Simulation summary

nickel monosilicide (Pnma), random substitution of nickel by vanadium, 12.0 per 100 lattice sites, i.e. 24% of the Ni sublattice, ferromagnetic initialization by DFT-PBEsol (remark: a cell changed shape, which a film might not allow) -> rough share of the projected density of states at the Fermi level (on Ni) 46 %, rough share of the projected density of states at the Fermi level (on Si) 12 %, rough share of the projected density of states at the Fermi level (on V) 43 %
Al3Sc (Pm-3m), randomly placed interstitial B atoms, 5.8 per 100 lattice sites by r2SCAN on PBEsol geometries -> rough share of the projected density of states at the Fermi level (on Sc) 62 %, rough share of the projected density of states at the Fermi level (on Al) 32 %, rough share of the projected density of states at the Fermi level (on B) 6 %
molybdenum (Im3̄m), fluorine atoms randomly occupying molybdenum lattice sites, c = 6.0/100 per lattice site by r2SCAN on PBEsol geometries (remark: many defects may have changed form on relaxing) -> rough share of the projected density of states at the Fermi level (on Mo) 99 %, rough share of the projected density of states at the Fermi level (on F) 1 %
aluminum (Fm3̄m), cobalt atoms randomly occupying aluminum lattice sites, 2.9 per 100 host sites, ferromagnetic initial configuration by DFT-PBEsol -> rough share of the projected density of states at the Fermi level (on Al) 73 %, rough share of the projected density of states at the Fermi level (on Co) 27 %
cobalt disilicide (Fm3̄m), argon atoms randomly occupying cobalt lattice sites, 5.8 defects per 100 lattice sites, i.e. 17% of the Co sublattice by r2SCAN on PBEsol geometries (remark: the lattice partly rebuilt itself on relaxing; a cell changed shape, which a film might not allow) -> rough share of the projected density of states at the Fermi level (on Co) 69 %, rough share of the projected density of states at the Fermi level (on Si) 29 %, rough share of the projected density of states at the Fermi level (on Ar) 2 %
nickel monoaluminide (Pm3̄m), indium atoms randomly occupying aluminum lattice sites, 25.0 defects per 100 lattice sites, i.e. 50% of the Al sublattice by r2SCAN on PBEsol geometries -> rough share of the projected density of states at the Fermi level (on Ni) 81 %, rough share of the projected density of states at the Fermi level (on Al) 4 %, rough share of the projected density of states at the Fermi level (on In) 16 %